Calculated properties

amorphous SiO2 film surface with an areal OH density of 4.1/nm², reaction OH* + AcOH → OAc* + H2O (AcOH = acetic acid), surface cell area 1.45 nm²; r2SCAN+rVV10 (remark: this method missed its lab check on barriers; one patch of a glass that a learned potential made; the slab has a lower form); activation barrier (from the adsorbed state): 1.08 eV; transition-state energy (relative to the separated reactants): -0.02 eV
H/Si(001)-(2×1), H-covered everywhere but the reaction site, reaction SiH2CH3* + H* → SiH2* + CH4(g) (elimination from an adsorbed fragment; the group's CH3 leaves with the other site's H) at neighbouring atoms of two dimers in one row (Si-SiH2CH3 and Si-H), 2.36 nm² supercell; r2SCAN+rVV10 (remark: not checked against measurements); activation barrier: 2.89 eV
amorphous Si3N4 with 4.3 × 10¹⁴ F/cm² and 4.3 × 10¹⁴ NH/cm², reaction BuSH → SBu* + H* (by S-H scission, opening one of the surface's Si-N bonds; BuSH = butanethiol), surface cell area 1.16 nm²; optB88-vdW//r2SCAN+rVV10 (remark: r2SCAN+rVV10 missed its lab check on barriers; its edge-sharing tetrahedra may be unusually reactive; one patch of a glass that a learned potential made; the slab has a lower form); activation barrier (from the adsorbed state): 0.99 eV; transition-state energy (relative to the separated reactants): 0.16 eV
clean Ge(001)-(2×1) capped with a single atomic layer of Si, reaction Si2H6(g) → Si2H5* + H* (dissociative adsorption) at the two atoms of one dimer (bare Si and bare Si), 2.56 nm² supercell; rev-vdW-DF2//r2SCAN+rVV10 (remark: r2SCAN+rVV10 missed its lab check on barriers); activation barrier (from the adsorbed state): 0.28 eV; transition-state energy (relative to the separated reactants): -0.26 eV; reverse barrier: 1.92 eV; overall barrier (largest rise from any state to a later one): 0.28 eV